First-principles data

At the r2SCAN ΔSCF on r2SCAN+rVV10 geometries level, a B atom (in BF2; bonded to 2 F, and to Si of the surface) of reacted BF3 (split into BF2 (on Si) and F (on Si)) on bare (010) surface of NiSi (space group Pnma, b < a and b < c) (surface coverage 0.89 nm⁻²) (remark: its lab check passed, but had no case like this; the thin slab distorts; the surface is metastable, as it has a lower form; other products may be lower) shows a core-level B 1s binding energy (from the Fermi level, calibrated to one measured line) of 191.69 eV. At the r2SCAN ΔSCF on r2SCAN+rVV10 geometries level, a B atom (bonded to 3 Cl, and to N of the surface) of intact adsorbed BCl3 on AlN(0001) with its top Al layer fully capped by NH2 and NH3 in a 3:1 ratio (surface coverage 1.00 nm⁻²) (remark: its lab check passed, but had no case like this; the slab has an unscreened polarization field; the slab's own field lowers the top's lines by roughly 0.55 eV against the substrate's) shows a core-level B 1s binding energy (from the vacuum level of the adsorbate-free surface, calibrated to one measured line) of 196.53 eV. According to HSE06 ΔSCF on r2SCAN+rVV10 geometries, a B atom (bonded to 3 F, and to O of the surface) of intact adsorbed BF3 on pristine (0001) facet of α-phase Al2O3 (surface coverage 0.73 nm⁻²) (remark: its lab check passed, but had no case like this; partly dissociated, with a bond stretched by over 18%) has a core-level B 1s binding energy (from the vacuum level of the adsorbate-free surface, calibrated to one measured line) of 199.59 eV. According to r2SCAN ΔSCF on r2SCAN+rVV10 geometries, a B atom (in BF2; bonded to 2 F, and to C of the surface) of reacted BF3 (split into CH3BF2 (with CH3 from the slab, with no bond to the surface) and F (on Si)) on non-crystalline SiO2 carrying 4.1 Si-CH3 terminations per nm² of surface (surface coverage 0.69 nm⁻²) (remark: its lab check passed, but had no case like this; one small patch, and a learned potential made the glass; other products may be lower) has a core-level B 1s binding energy (from the vacuum level of the adsorbate-free surface, calibrated to one measured line) of 198.61 eV. According to r2SCAN ΔSCF on r2SCAN+rVV10 geometries, a B atom (in BH3; bonded to 3 H, and to 3 W of the surface) of reacted B2H6 (split into BH3 (on W), BH2 (on W) and H (on W)) on bare W(110) (coverage 0.88 per nm²) (remark: its lab check passed, but had no case like this; other products may be lower) has a core-level B 1s binding energy (from the Fermi level, calibrated to one measured line) of 188.86 eV. According to r2SCAN ΔSCF on r2SCAN+rVV10 geometries, a B atom (in C2H6B; bonded to 2 C, and to 3 Ir of the surface) of reacted BMe3 (split into C2H6B (on Ir) and CH3 (on Ir)) on bare Ir(111) surface (surface coverage 0.98 nm⁻²) (remark: its lab check passed, but had no case like this; other products may be lower) has a core-level B 1s binding energy (from the Fermi level, calibrated to one measured line) of 188.38 eV. According to PBEsol ΔSCF on r2SCAN+rVV10 geometries, a B atom (in B2H6; bonded to 4 H) of reacted B2H6 (rearranged) on bare Si(100), with buckled dimers (p(2×2)) (coverage 0.85 per nm²) (remark: its lab check passed, but had no case like this; other products may be lower) has a core-level B 1s binding energy (from the vacuum level of the adsorbate-free surface, calibrated to one measured line) of 194.36 eV. At the PBEsol ΔSCF on r2SCAN+rVV10 geometries level, a B atom (bonded to 4 H and B, and to Ru of the surface) of intact adsorbed B2H6 on bare (110) face of RuAl (surface coverage 1.00 nm⁻²) (remark: its lab check passed, but had no case like this; at best metastable, as a reacted form is lower) shows a core-level B 1s binding energy (from the Fermi level, calibrated to one measured line) of 190.04 eV.